Calculated properties

DFT-r2SCAN gives Ta₂W₃N₅ (tantalum tungsten nitride) in Cm a d_min(Ta–first shell) of 2.185 Å and a maximum first-shell bond length around tantalum of 2.219 Å. DFT-PBE gives TaNbSe₅ (tantalum niobium selenide) in Cm a d_min(Ta–first shell) of 2.357 Å and a maximum first-shell bond length around tantalum of 2.584 Å. DFT-r2SCAN predicts that Ta₃Ti₂C₅ (tantalum titanium carbide) in C2/m has a d_min(Ta–first shell) of 2.191 Å and a maximum first-shell bond length around tantalum of 2.240 Å. DFT-r2SCAN gives intermetallic TaW in P2/m a d_min(Ta–first shell) of 2.741 Å and a maximum first-shell bond length around tantalum of 3.332 Å. DFT (LDA) gives Al₃Ta₃N₈ (aluminum tantalum nitride) in P6̄ (at 15 GPa) (remark: doubtful) a d_min(Ta–first shell) of 1.863 Å.